DFT results

the study of a defect (r2SCAN, against HSE06's band edges) run on RaSi5PN9 in Cc, Cl_i finished: defect formation energy for a midgap Fermi level, minimized over the allowed atomic chemical potentials = 5.92 eV, chlorine interstitial defect formation energy relative to the pure element, with the Fermi level at midgap = 2.79 eV
the study of a defect (r2SCAN, against HSE06's band edges) run on wurtzite AlSb, H_i finished: defect formation energy for a midgap Fermi level, minimized over the allowed atomic chemical potentials = 1.70 eV
the study of a defect (r2SCAN, against HSE06's band edges, with one trapped carrier's self-interaction removed) run on MgZn3AlAsS4 in P1, P_S finished: defect formation energy for a midgap Fermi level, minimized over the allowed atomic chemical potentials = 0.61 eV
the study of a defect (r2SCAN, against HSE06's band edges) run on Cu2GaAlTe4 in I-4, H_i finished: defect formation energy for a midgap Fermi level, minimized over the allowed atomic chemical potentials = 1.85 eV
the study of a defect (r2SCAN, against HSE06's band edges) run on beta-K2SO4-type Ba2SiO4, H_i finished: defect formation energy for a midgap Fermi level, minimized over the allowed atomic chemical potentials = 1.24 eV
the study of a defect (r2SCAN+rVV10, against HSE06's band edges) run on ordered Mg0.5Hg0.5Te in I-42d, H_i finished: defect formation energy for a midgap Fermi level, minimized over the allowed atomic chemical potentials = 1.66 eV, formation energy of interstitial H⁺ with the Fermi level at the valence band maximum = 0.84 eV
the study of a defect (r2SCAN+rVV10, against HSE06's band edges) run on Hg2CdZnSe4 in I-4, Br_Se finished: defect formation energy for a midgap Fermi level, minimized over the allowed atomic chemical potentials = -0.06 eV
the study of a defect (r2SCAN+rVV10, against HSE06's band edges) run on GaAl3Sb2As2 in P-4m2, interstitial H finished: defect formation energy for a midgap Fermi level, minimized over the allowed atomic chemical potentials = 1.49 eV
the study of a defect (r2SCAN, against HSE06's band edges) run on Nd3BeAlSe3S4 in P63mc, P on S's site finished: defect formation energy for a midgap Fermi level, minimized over the allowed atomic chemical potentials = 1.21 eV
the study of a defect (r2SCAN+rVV10, against HSE06's band edges) run on Ba3ScBi3 in Cmce, interstitial H finished: defect formation energy for a midgap Fermi level, minimized over the allowed atomic chemical potentials = 1.03 eV
the study of a defect (r2SCAN, against HSE06's band edges, with one trapped carrier's self-interaction removed) run on Sr3SnS4 in I-43m, P on S's site finished: defect formation energy for a midgap Fermi level, minimized over the allowed atomic chemical potentials = 0.57 eV
the study of a defect (r2SCAN+rVV10, against HSE06's band edges, with one trapped carrier's self-interaction removed) run on Al3AsS3 in Cmc21, Ge_As finished: defect formation energy for a midgap Fermi level, minimized over the allowed atomic chemical potentials = 1.05 eV
the study of a defect (r2SCAN+rVV10, against HSE06's band edges, with one trapped carrier's self-interaction removed) run on ZnIn2Se4 in I-4, Cu_Zn finished: defect formation energy for a midgap Fermi level, minimized over the allowed atomic chemical potentials = 0.26 eV
the study of a defect (r2SCAN+rVV10, against HSE06's band edges) run on ordered Mg0.5Cd0.5Te in I-42d, Sb_Te finished: defect formation energy for a midgap Fermi level, minimized over the allowed atomic chemical potentials = 0.93 eV
the study of a defect (r2SCAN, against HSE06's band edges) run on ZnSiN2 in I-42d, Ar_i finished: defect formation energy for a midgap Fermi level, minimized over the allowed atomic chemical potentials = 10.72 eV, midgap interstitial formation energy E_form relative to the elemental phase = 10.72 eV
the study of a defect (r2SCAN+rVV10, against HSE06's band edges) run on CuBS2 in Pna21, interstitial H finished: defect formation energy for a midgap Fermi level, minimized over the allowed atomic chemical potentials = 1.53 eV, formation energy of interstitial H⁺ with the Fermi level at the valence band maximum = 1.07 eV
the study of a defect (r2SCAN, against HSE06's band edges) run on SrB5C2N2H3 in Cmc21, Be_B finished: defect formation energy for a midgap Fermi level, minimized over the allowed atomic chemical potentials = 0.75 eV
the study of a defect (r2SCAN, against HSE06's band edges) run on antifluorite K2O in Fm-3m, N on O's site finished: defect formation energy for a midgap Fermi level, minimized over the allowed atomic chemical potentials = 2.67 eV, peak position of the acceptor luminescence band = 2.17 eV, classical carrier capture barrier ΔEb = 1.93 eV
the study of a defect (r2SCAN, against HSE06's band edges) run on CsMg2BiTe in Pnma, H_i finished: defect formation energy for a midgap Fermi level, minimized over the allowed atomic chemical potentials = 1.25 eV
the study of a defect (r2SCAN, against HSE06's band edges, with one trapped carrier's self-interaction removed) run on InAlO3 in R-3, In vacancy finished: defect formation energy for a midgap Fermi level, minimized over the allowed atomic chemical potentials = 3.68 eV
the study of a defect (r2SCAN+rVV10, against HSE06's band edges) run on Bi4Sb3Cl21 in R3, Pb_Bi finished: defect formation energy for a midgap Fermi level, minimized over the allowed atomic chemical potentials = -0.11 eV
the study of a defect (r2SCAN+rVV10, against HSE06's band edges) run on CdBe4Te5 in C2, H_i finished: defect formation energy for a midgap Fermi level, minimized over the allowed atomic chemical potentials = 1.51 eV
the study of a defect (r2SCAN, against HSE06's band edges, with one trapped carrier's self-interaction removed) run on LiAgZnGaAlS5 in P21, P_S finished: defect formation energy for a midgap Fermi level, minimized over the allowed atomic chemical potentials = 0.86 eV
the study of a defect (r2SCAN, against HSE06's band edges) run on BaTm2O4 in Pnma, H_i finished: defect formation energy for a midgap Fermi level, minimized over the allowed atomic chemical potentials = 0.70 eV